Simulation summary

Within r²SCAN ΔSCF on HSE06 geometries, a Zn atom (bonded to 4 O at 1.93 to 2.15 Å; 3.7 Å from the defect's centre; 1.1 Å into the amorphous InGaZnO4 from the interface) at an O vacancy with added H (charge +3; 2.4 Å into the amorphous InGaZnO4 from the interface) in a stack of amorphous SiO2 on amorphous InGaZnO4 (model 2) (remark: atoms' shifts narrowly missed their lab check; one small model of the interface; includes a wider rearrangement of the stack; an unsure alignment; atoms move off their sites; the passivant doesn't stay bonded at the defect) is found to have a core-level Zn 2p binding-energy shift (relative to the mean line inside the amorphous InGaZnO4 without the defect) of 0.46 eV.
Within r²SCAN+rVV10, the reaction O-H* + O-TiI3* → (O)2TiI2* + HI (later ligand exchange; following O-H* + TiI4 → O-TiI3* + HI; the grafted Ti is bonded to one O and one OH of the surface) on amorphous SiO2 with 4.1 OH groups per square nanometer (1.45 nm² cell) (remark: one patch of a glass that a learned potential made) is found to have a zero-point correction to the activation barrier of -0.05 eV and a zero-point correction to the reaction energy (to the separated products) of -0.15 eV.